DFT results

Formula	Symmetry	System	Method	Remark	ΔE_sub [eV]
Zr2Si2TeSe	P4mm	In substituting for Si, 1 in 8	TM	doubtful: it includes the strain energy of another functional's geometry	1.6
BaIrPdIn2	Cmme	Cd substituting for In (5-fold site), 1 in 12	GGA-PBEsol	-	0.5
Ta2Co	No. 140	Ni atom occupying a Ta lattice site, 1 in 16	PET-OMat-S (machine-learned potential)	-	0.6
Nb4AlSiC2	No. 187	As atom occupying a Si lattice site, 1 in 4	PET-OMAD-S (machine-learned potential)	-	-0.2
Ca3Au8Si3	No. 2	Ag atom occupying an Au lattice site (site 4 of 4), 1 in 16	r²SCAN	doubtful: it includes the strain energy of another functional's geometry	0.2
Ga4AlPSb4	No. 160	Zn atom occupying a Ga lattice site (site 3 of 4), 1 in 12	GGA-PBEsol	doubtful: it relaxed to a cell whose proportions differ from the given one's by over 8%	0.4
Zr4SnS8	No. 166	Ta atom occupying a Zr lattice site (site 1 of 2), 1 in 8	GGA-PBEsol	-	2.0
Hf3Cu4Si2	No. 189	Ag atom occupying a Cu lattice site (12-fold site), 1 in 12	HSE	-	0.6